Formula  Symmetry  System  Functional  Result  experiment
InAlSe2  I4/mcm  -  SG4  formation energy -0.63 eV/atom  -
chromium triiodide (CrI3)  P-31m  neutral H interstitial, 24 atoms per supercell  HSE06+D3(BJ)  theoretical largest spacing between adjacent energy levels near the Fermi level 0.975 eV; theoretical ε(lowest unoccupied) − ε(highest occupied) 0.000 eV; net spin magnetization integrated over the cell 19 μB; largest on-site spin moment 3.401 μB  undoped CrI3 (phase not stated): optical gap 1.3 eV (single crystal, 1.5 K, absorption edge, in saturating magnetic field, optical absorption)
In5GaS8  I-4  neutral Ga interstitial, 28-atom cell  PBEsol  displacement d_max of the most displaced host atom 1.636 Å  -
Zr8N7  C2/m  O at the N position (site 4 of 4), 1 out of 14  r2SCAN  electronic DOS in a window of about ±0.4 eV centered on the Fermi energy 0.357 states/eV per atom  -
HfFePtAl  F-43m  neutral Hf antisite on the Al site, 32-atom cell, chemical potentials of the pure elements  r²SCAN+rVV10  ΔE_f 0.62 eV  -
Zr16Zn15Cu  Fm-3m  -  vdW-DF  electronic DOS in a window of about ±0.4 eV centered on the Fermi energy 0.616 states/eV per atom  -
(101) U2N2Te surface  I4/mmm  3.7 Å thick film  r2SCAN  work function φ 2.43 eV  -
IGZO (InGaZnO4)  R3m  Co at the Ga position, 1 out of 4  PBEsol  net spin magnetization integrated over the cell 2 μB; largest on-site spin moment 1.574 μB  -